First-principles data

tetragonal Hf4RuZn3 (110) in #123, 6.9 Å film by r2SCAN meta-GGA => mean NN distance 2.773 Å, film thickness (nucleus to nucleus) 4.810 Å, minimum interatomic distance 2.651 Å
monoclinic CrPS3Te in #12, isolated sheet, 2 layers by r2SCAN+rVV10 => mean NN distance 2.173 Å, thickness t measured between outermost atomic centres 9.915 Å, mean interlayer distance 6.294 Å
trigonal HgSnS (11-20) in #156, 3.9 Å film by r2SCAN meta-GGA => mean NN distance 2.582 Å, film thickness (nucleus to nucleus) 2.161 Å, minimum interatomic distance 2.538 Å
orthorhombic TcP3 (010) in #62, 4.6 Å film by r2SCAN meta-GGA => mean NN distance 2.215 Å, film thickness (nucleus to nucleus) 3.528 Å, minimum interatomic distance 2.176 Å
orthorhombic KLiO (001) in #64, 9.6 Å film by HSE06 hybrid DFT => mean NN distance 2.051 Å, film thickness (nucleus to nucleus) 8.105 Å, minimum interatomic distance 1.703 Å
orthorhombic NbTe5 in #63, isolated sheet, 1 layer by r2SCAN+D3(BJ) => mean NN distance 2.817 Å, thickness t measured between outermost atomic centres 4.894 Å, a 3.804 Å, cell length b 13.95 Å
tetragonal BaCuGe3 (100) in #107, 6.8 Å film by r2SCAN meta-GGA => mean NN distance 2.678 Å, film thickness (nucleus to nucleus) 4.699 Å, minimum interatomic distance 2.397 Å
AuAg3In in R3m, (11-20) surface, 7.4 Å film by r2SCAN meta-GGA => mean NN distance 2.821 Å, film thickness (nucleus to nucleus) 6.723 Å, minimum interatomic distance 2.744 Å
Sc5AsSe5 in C2/m, (100) surface, 5.7 Å film by r2SCAN meta-GGA => mean NN distance 2.641 Å, film thickness (nucleus to nucleus) 4.154 Å, minimum interatomic distance 2.549 Å
AuSn5P4 in I4/mmm, (100) surface, 3.9 Å film by DFT (PBEsol) => mean NN distance 2.622 Å, film thickness (nucleus to nucleus) 2.706 Å, minimum interatomic distance 2.570 Å
Zr3Ir2RhAl3 in P-62m, (10-10) surface, 18.3 Å film by r2SCAN meta-GGA => mean NN distance 2.630 Å, film thickness (nucleus to nucleus) 16.78 Å, minimum interatomic distance 2.519 Å
tetragonal Pu2Pd2In (101) in #127, 6.9 Å film by DFT (PBEsol) (remark: not the ground state) => mean NN distance 2.783 Å, film thickness (nucleus to nucleus) 5.918 Å, minimum interatomic distance 2.736 Å
SmCoSb2 in P4/nmm, (100) surface, 6.4 Å film by DFT (PBEsol) => mean NN distance 2.732 Å, film thickness (nucleus to nucleus) 4.576 Å, minimum interatomic distance 2.431 Å
tetragonal TaW5Mo4 (110) in #123, 8.9 Å film by r2SCAN meta-GGA => mean NN distance 2.667 Å, film thickness (nucleus to nucleus) 6.812 Å, minimum interatomic distance 2.636 Å
cubic cesium hexabromotungstate(IV) in #225, (111) surface, 12.2 Å film by r2SCAN meta-GGA => mean NN distance 2.809 Å, film thickness (nucleus to nucleus) 9.154 Å, minimum interatomic distance 2.534 Å
BaAuNiSn2, (100) slab, about 9 Å thick (on the ordered crystal's own axes), with In for the outermost Sn by DFT (PBEsol) => mean NN distance 2.749 Å, thickness t measured between outermost atomic centres 7.420 Å, nearest-neighbor distance between a substituted site and the rest of the film 2.596 Å